NiBe₃Zn₂ (R-3m) / r2SCAN meta-GGA / rigidity modulus 109 GPa / elastic modulus (E) 260 GPa